Simulation summary

NbPdZn2 [P4/mmm]
functional: r2SCAN meta-GGA
nearest-neighbour bond length d(Pd–Zn): 2.62 Å
nearest-neighbour bond length d(Nb–Zn): 2.80 Å

Ta2GaN [P63/mmc]
functional: r2SCAN meta-GGA
nearest-neighbour bond length d(Ta–N): 2.20 Å
nearest-neighbour bond length d(Ta–Ga): 2.79 Å

inverse Heusler Fe2CoAl
functional: r2SCAN meta-GGA
nearest-neighbour bond length d(Fe–Al): 2.47 Å
nearest-neighbour bond length d(Fe–Co): 2.47 Å

CrMnRhGa [F-43m]
functional: r2SCAN meta-GGA
nearest-neighbour bond length d(Cr–Ga): 2.62 Å
nearest-neighbour bond length d(Mn–Rh): 2.62 Å

K6InSn2 [R-3m]
functional: r2SCAN meta-GGA
nearest-neighbour bond length d(In–Sn): 2.79 Å
nearest-neighbour bond length d(K–Sn): 3.62 Å
shortest K–K bond length: 3.74 Å

YSc2N [R-3m]
functional: r2SCAN meta-GGA
nearest-neighbour bond length d(Sc–N): 2.25 Å
shortest Y–Y bond length: 3.29 Å

NaZn4As3 [P63/mmc]
functional: r2SCAN meta-GGA
nearest-neighbour bond length d(Zn–As): 2.41 Å
nearest-neighbour bond length d(Na–As): 3.07 Å

Rb2S2 [P-62m]
functional: r2SCAN+rVV10
shortest S–S bond length: 2.12 Å
nearest-neighbour bond length d(Rb–S): 3.26 Å

LiPt2CdGa2 [P-3m1]
functional: r2SCAN meta-GGA
nearest-neighbour bond length d(Pt–Ga): 2.54 Å
nearest-neighbour bond length d(Li–Ga): 2.74 Å
nearest-neighbour bond length d(Pt–Cd): 2.87 Å

Rb2KAcF8 [I-4m2]
functional: r2SCAN meta-GGA
nearest-neighbour bond length d(Ac–F): 2.51 Å
nearest-neighbour bond length d(K–F): 2.70 Å
nearest-neighbour bond length d(Rb–F): 2.80 Å

ordered SrMg2.5Zn2.5 [Pmmm]
functional: r2SCAN meta-GGA
nearest-neighbour bond length d(Mg–Zn): 2.78 Å
shortest Mg–Mg bond length: 2.94 Å
nearest-neighbour bond length d(Sr–Mg): 3.24 Å

KIr4O8 [I4/m]
functional: r2SCAN meta-GGA
nearest-neighbour bond length d(Ir–O): 1.95 Å
nearest-neighbour bond length d(K–O): 2.97 Å

Y3ZrIr8 [R3m]
functional: r2SCAN meta-GGA
shortest Ir–Ir bond length: 2.63 Å
nearest-neighbour bond length d(Y–Ir): 3.07 Å
nearest-neighbour bond length d(Zr–Ir): 3.08 Å

magnesiochromite (MgCr2O4)
functional: r2SCAN+U
nearest-neighbour bond length d(Mg–O): 1.97 Å
nearest-neighbour bond length d(Cr–O): 2.00 Å

In5AtBr4 [C2/m]
functional: r2SCAN+rVV10
nearest-neighbour bond length d(In–Br): 2.97 Å
nearest-neighbour bond length d(In–At): 3.41 Å

Li4CrReO6 [C2]
functional: r2SCAN+U
nearest-neighbour bond length d(Re–O): 1.94 Å
nearest-neighbour bond length d(Cr–O): 1.99 Å
nearest-neighbour bond length d(Li–O): 2.04 Å

CrPd6Zn [P4/mmm]
functional: r2SCAN meta-GGA
nearest-neighbour bond length d(Cr–Pd): 2.74 Å
shortest Pd–Pd bond length: 2.74 Å
nearest-neighbour bond length d(Pd–Zn): 2.74 Å

Mg2ZnNiO4 [P2/m]
functional: r2SCAN+U
nearest-neighbour bond length d(Mg–O): 2.09 Å
nearest-neighbour bond length d(Ni–O): 2.12 Å
nearest-neighbour bond length d(Zn–O): 2.13 Å

Zr3Cu4Si4 [Immm]
functional: r2SCAN meta-GGA
nearest-neighbour bond length d(Cu–Si): 2.21 Å
nearest-neighbour bond length d(Zr–Si): 2.87 Å

Cs2ZnPo2 [Ibam]
functional: r2SCAN+rVV10
nearest-neighbour bond length d(Zn–Po): 2.79 Å
nearest-neighbour bond length d(Cs–Zn): 3.83 Å

Sc2RhGa5 [I4/mmm]
functional: r2SCAN meta-GGA
shortest Ga–Ga bond length: 2.83 Å
nearest-neighbour bond length d(Sc–Ga): 2.83 Å
nearest-neighbour bond length d(Sc–Rh): 2.83 Å

La3RuPd2 [Cmmm]
functional: r2SCAN meta-GGA
nearest-neighbour bond length d(La–Ru): 2.98 Å
nearest-neighbour bond length d(La–Pd): 3.10 Å

RbNaZrTe3 [C2/c]
functional: r2SCAN+rVV10
nearest-neighbour bond length d(Zr–Te): 2.71 Å
nearest-neighbour bond length d(Na–Te): 3.00 Å
nearest-neighbour bond length d(Rb–Te): 3.80 Å

FeRuP [P4/nmm]
functional: r2SCAN meta-GGA
nearest-neighbour bond length d(Ru–P): 2.26 Å
nearest-neighbour bond length d(Fe–P): 2.40 Å

C9H14Br5Cu2N [P-1]
functional: r2SCAN+rVV10
nearest-neighbour bond length d(H–C): 1.08 Å
shortest C–C bond length: 1.39 Å
nearest-neighbour bond length d(N–C): 1.50 Å
nearest-neighbour bond length d(Cu–Br): 2.37 Å

Y4Pt3Sn [Pmm2]
functional: r2SCAN meta-GGA
nearest-neighbour bond length d(Y–Pt): 2.84 Å
shortest Pt–Pt bond length: 2.88 Å
nearest-neighbour bond length d(Pt–Sn): 2.88 Å

SbHCl6 [P-1]
functional: r2SCAN+rVV10
nearest-neighbour bond length d(H–Cl): 1.56 Å
nearest-neighbour bond length d(Sb–Cl): 2.34 Å

Ba8GaSn2 [C2/m]
functional: r2SCAN meta-GGA
nearest-neighbour bond length d(Ba–Ga): 3.50 Å
nearest-neighbour bond length d(Ba–Sn): 3.50 Å

ThZrF8 [P21/c]
functional: r2SCAN meta-GGA
nearest-neighbour bond length d(Zr–F): 2.02 Å
nearest-neighbour bond length d(Th–F): 2.28 Å

Cs2CuF8 [C2/m]
functional: r2SCAN meta-GGA
shortest F–F bond length: 1.40 Å
nearest-neighbour bond length d(Cu–F): 1.78 Å
nearest-neighbour bond length d(Cs–F): 3.06 Å

Li6PdH8 [Fm-3m]
functional: r2SCAN meta-GGA
nearest-neighbour bond length d(Pd–H): 1.78 Å
nearest-neighbour bond length d(Li–H): 2.01 Å

Ca5ScZn6 [Cmmm]
functional: r2SCAN meta-GGA
nearest-neighbour bond length d(Sc–Zn): 2.91 Å
nearest-neighbour bond length d(Ca–Zn): 3.02 Å